First-principles data

Within MACE-MPA-0 (machine-learned potential), TiTaGe (No. 189) (remark: without LO-TO splitting) is found to have a top optical phonon of 313 cm⁻¹.

Al4Nb2Sc (No. 139) (in the ScW2Al4 lattice) was studied in WC, where its density of states within about 0.2 eV of the Fermi level equals 0.479 states/eV per atom.